Simulation summary

Calculations on Mn_{Si} in 4H-SiC (P6₃mc, hexagonal) (Si(h) site, total magnetization 2 μ_B (q = +1) and 3 μ_B (q = 0)) with HISS (remark: such values missed their lab check) yield a relaxation energy (charge +1, from the geometry of charge 0) of 0.33 eV, a Huang Rhys factor (charge +1, from the geometry of charge 0) of 4.9, an effective phonon energy (charge +1, along the +1/0 configuration coordinate) of 58 meV, a relaxation energy (charge 0, from the geometry of charge +1) of 0.36 eV, a Huang Rhys factor (charge 0, from the geometry of charge +1) of 5.1 and an effective phonon energy (charge 0, along the +1/0 configuration coordinate) of 63 meV.